DFT results

PET-OMAD-S (machine-learned potential) predicts that B3 C1 Hf4 (No. 221) has a bulk modulus of 189 GPa.
MACE-MPA-0 (machine-learned potential) gives Pb1 S1 Se1 Sn1 (No. 10) a bulk modulus of 49 GPa.
MACE-MPA-0 (machine-learned potential) gives Fe4CoPd2Ni (P4/mmm) a bulk modulus of 159 GPa.
PBEsol gives Ag1 S2 Sm1 (No. 166) a bulk modulus of 72 GPa.
PBEsol gives Mg1 Ni8 (No. 139) a bulk modulus of 188 GPa.
PET-OMAD-S+D3(BJ) (machine-learned potential) gives C1 O2 (No. 136) a bulk modulus of 5 GPa. Experiment gives C1 O2 (I, Pa-3) a bulk modulus of 6.1 GPa.
rVV10 gives Bi1 Sb5 Te9 (No. 156) (in the InSb5Te9 lattice) a bulk modulus of 40 GPa.
PET-OMat-S (machine-learned potential) gives Pt5 Zn1 (No. 123) a bulk modulus of 218 GPa.
MACE-MPA-0 (machine-learned potential) gives In1 Pd2 Ti1 (No. 123) a bulk modulus of 105 GPa.
r²SCAN predicts that Ti2Te (P63/mmc) has a bulk modulus of 98 GPa.
optB86b-vdW gives Si1 Ti3 (No. 225) a bulk modulus of 137 GPa.
PBEsol predicts that Bi1 O6 P1 Pb1 (No. 149) (in the BaBiPO6 lattice) has a bulk modulus of 80 GPa.
PET-OMat-S (machine-learned potential) gives Nb2CoNi3 (Cmmm) a bulk modulus of 199 GPa.
SevenNet-0 (machine-learned potential) predicts that InTlF6 (R-3) has a bulk modulus of 19 GPa.
r²SCAN+rVV10 predicts that CoAsO4 (C2/m) has a bulk modulus of 92 GPa.
PET-OMat-S (machine-learned potential) predicts that Cu4 In1 La1 (No. 65) has a bulk modulus of 84 GPa.
PBEsol gives A15 V3Pt a bulk modulus of 240 GPa.
PBEsol predicts that Al1 Ir1 Li1 Nb1 (No. 216) has a bulk modulus of 181 GPa.
LDA predicts that Ag1 Li1 N2 Pb1 (No. 115) has a bulk modulus of 95 GPa.
r²SCAN+rVV10 gives Li2ReCl6 (P-31m) (remark: not the ground state) a bulk modulus of 18 GPa.
PET-MAD-S 1.6 (machine-learned potential) predicts that Au1 P1 Pd5 (No. 123) has a bulk modulus of 161 GPa.
r²SCAN gives Cu3PSe4 (I-42m) a bulk modulus of 72 GPa.
PBEsol predicts that MgCd2Sc6Al3 (C2/m) has a bulk modulus of 75 GPa.
SevenNet-0 (machine-learned potential) predicts that Co2 Fe1 Zn1 (No. 225) has a bulk modulus of 162 GPa.